First-principles data

* TlCuNpSe3 [Cmcm]: r2SCAN+rVV10 electric field gradient V<sub>zz</sub> at Tl 3.29 ×10²¹ V/m², η of the EFG at Tl 0.25, electric field gradient V<sub>zz</sub> at Cu 0.44 ×10²¹ V/m², η of the EFG at Cu 0.14, magnitude of the Cu quadrupole coupling constant 2.33 MHz, highest ν<sub>NQR</sub>(Cu) 1.17 MHz
* Sc6MgBi2 [P-62m]: r2SCAN meta-GGA ρ × λ (worst axis) 40.1 ×10⁻¹⁶ Ω m²